First-principles data

L12 PtNi3 was studied in PBEsol+DMFT, where its largest lasting moment of a d shell in the paramagnet equals 0.307 μB and its largest instantaneous moment of a d shell equals 1.053 μB.

Within r²SCAN, the (1 1 0) TiAuAl surface (space group I4mm) (thickness t = 10.4 Å) is found to have a density of states within about 0.2 eV of the Fermi level of 0.719 states/eV per atom.

A (1 1 0)-oriented surface of CdCN2 (cadmium cyanamide) (space group I-42d) (thickness t = 10.3 Å) was studied in GGA-PBEsol, where its ionization potential equals 6.00 eV.

Within r²SCAN, WRu2Pt (space group Cmcm) is found to have an elastic Debye temperature of 454.9 K.

Within r²SCAN+SOC, Hf substituting for Sb (6-fold site) in Sb4Te3 (space group R-3m) (1 in 16) (remark: doubtful: it includes the strain energy of another functional's geometry) is found to have a substitution energy of -1.62 eV.

TaNbC2 (space group R3m) was studied in GGA-PBEsol, where its density of states within about 0.4 eV of the Fermi level equals 0.139 states/eV per atom.

Within HSE, LaCrOSe2 (space group C2/m) is found to have a net magnetic moment of 0.60 μB per atom.

the (11-20) Ni2SnSb surface (space group P-6m2) (thickness t = 5.9 Å) was studied in HSE (remark: doubtful: it includes the strain energy of another functional's geometry), where its surface energy equals 1.23 J/m².

chalcopyrite ZnGeP2 (space group I-42d) was studied in DD-RSH-CAM, where its calculated widest gap near the Fermi level equals 1.862 eV and its calculated gap between filled and empty levels equals 1.862 eV. Experiment gives it a band gap of 2.2 eV (chalcopyrite, 298 K).

Cd5PbS6 (space group C2/m) was studied in GGA-PBEsol, where its hole mass (harmonic mean over directions) equals 0.451 m_e, its shear modulus (Hill average) equals 34.13 GPa, its Young's modulus (Hill average) equals 89.33 GPa, its highest zone-centre vibration of the computed cell equals 271.8 cm⁻¹, its energy of mixing from PbS and CdS in the Fm-3m structure equals -2.390 meV/atom and its Poisson's ratio (Hill average) equals 0.309.

Within HSE, the (311) surface of L12 Ni3Fe (space group Pm-3m) (4.2 Å film) (remark: doubtful: the run may have ended in a false, metastable or unconverged electronic or spin state) is found to have a net magnetic moment of 1.47 μB per atom.

Mo_W in BaW4O12 (space group Im-3m) (1 of 8 replaced) was studied in GGA-PBEsol, where its substitution energy equals 0.73 eV.

the (1 1 0) YHf2Rh3 surface (space group P4/mmm) (thickness t = 9.1 Å) was studied in GGA-PBEsol, where its density of states within about 0.2 eV of the Fermi level equals 0.595 states/eV per atom.

Al_Ga in Sc4Ru2GaSn (space group R-3m) (1 of 4 replaced) was studied in HSE, where its density of states within about 0.4 eV of the Fermi level equals 0.391 states/eV per atom.

Ta2S3 (space group P2_1/m) was studied in PET-OMAD-S (machine-learned potential), where its shear modulus (Hill average) equals 51.45 GPa, its Young's modulus (Hill average) equals 132.9 GPa, its Poisson's ratio (Hill average) equals 0.292, its longitudinal speed of sound in a polycrystal equals 4.436 km/s, its transverse speed of sound in a polycrystal equals 2.406 km/s and its elastic Debye temperature equals 310.1 K.

Within GGA-PBEsol, Hf2GaN (space group P63/mmc) (remark: without LO-TO splitting) is found to have a highest zone-center phonon frequency of 549 cm⁻¹.